Simulation summary

[PBEsol] CaFeSi2 in Cmcm, No. 63, 2.5 GPa: maximum first-shell Fe–neighbour separation r_max = 2.329 Å, ΔV/V0 = -2.477 %
[PBEsol] Fe3B (triiron boride) in Pnma, No. 62, (010) biaxial strain, ε = +2%: maximum first-shell Fe–neighbour separation r_max = 2.119 Å, lattice strain Δd/d0 of the (010) planes = -1.315 %
[PBEsol] Fe3PtNi4 in C2/m, No. 12, (010) biaxial strain, ε = -3%: maximum first-shell Fe–neighbour separation r_max = 2.569 Å, lattice strain Δd/d0 of the (010) planes = 3.845 %
[r2SCAN] Fe3Pd3Mn2 in Pmmm, No. 47, (001) biaxial strain, ε = -1.6% (remark: not the ground state): maximum first-shell Fe–neighbour separation r_max = 2.864 Å, lattice strain Δd/d0 of the (001) planes = 1.807 %